Calculated properties

In2GaAs3 (space group P3m1), (11-20) surface, 6.4 Å film by PBE → surface formation energy 0.5 J m-2
InGaPSb (space group P3m1, No. 156), (11$\bar{2}$0) slab, 4.2 Å slab by r2SCAN (remark: doubtful: it includes the strain energy of another functional's geometry) → surface formation energy 0.3 J m-2